Simulation summary

## slab model of the orthorhombic Pca21 ZrO2 (100) surface (free-standing, 6 cation layers), polar axis c, 1×2 cell, bare, doped with 1 Be for Zr and 1 O vacancy per 51 Å² cell, dopants in the outermost cation layer
one-shot HSE06 on r2SCAN+rVV10 orbitals and geometries results
remark: the same calculation in r2SCAN+rVV10 missed its lab check; the doped film is only metastable with the dopants in the middle; includes a rearrangement of a face with the dopants in the middle
Be segregation energy relative to the film center, negative when favorable: -1.778 eV per Be